Task: estimate the r²SCAN result for the fcc Rh(111) / melt-quenched TaN (≈ 5 Å) / fcc Rh(111) trilayer (lowest-energy of 3 small samples, listed bottom to top, close-packed rows parallel, both leads aligned) (remark: a learned potential made the glass).
Answer: net charge per unit area of the bottom Rh from Bader analysis -5.4 e/nm², net sheet charge density of the TaN (Bader partitioning) 9.4 e/nm² and net Bader charge per unit area of the upper Rh -4.0 e/nm²

Q: What does r²SCAN give for the Rh/Ru/Rh sandwich with fcc (111) leads and a 7-plane hcp Ru(0001) spacer (listed from the bottom up, strained by up to 0.4%, close-packed rows parallel, the two leads twinned) (remark: an idealized interface)?
A: The net charge per unit area of the bottom Rh from Bader analysis is -1.2 e/nm², the areal Bader charge density of the Ru is 2.4 e/nm² and the net Bader charge per unit area of the upper Rh is -1.2 e/nm².

Q: What does r²SCAN give for the fcc Rh(111) / 4 atomic planes of CsCl-type NiAl(110) / fcc Rh(111) junction (listed from the bottom up, matched at 13:7:13 surface cells, strained by up to 1%, close-packed rows parallel, the two leads twinned) (remark: an idealized interface)?
A: The net charge per unit area of the bottom Rh from Bader analysis is -6.8 e/nm², the net sheet charge density of the NiAl (Bader partitioning) is 13.5 e/nm² and the net Bader charge per unit area of the upper Rh is -6.8 e/nm².

Q: What does r²SCAN give for the Rh(111)/W(110)/Rh(111) heterostructure (fcc/bcc/fcc, 7 atomic planes of W) (stack listed bottom to top, 6:5:6 surface unit cells, maximum strain 2.6%, twist between close-packed rows of successive crystals 19° then 19°, leads twinned) (remark: an idealized interface)?
A: The net charge per unit area of the bottom Rh from Bader analysis is -4.4 e/nm², the areal Bader charge density of the W is 8.7 e/nm² and the net Bader charge per unit area of the upper Rh is -4.4 e/nm².

Q: What does r²SCAN give for the fcc Rh(111)–C11b MoSi₂(110) contact (bottom layer first, 3 lower to 1 upper surface cells, strain at most 1.6%, close-packed rows parallel) (remark: an idealized interface)?
A: The net charge per unit area of the bottom Rh from Bader analysis is -5.3 e/nm² and the net areal Bader charge of the upper MoSi₂ layer is 5.3 e/nm².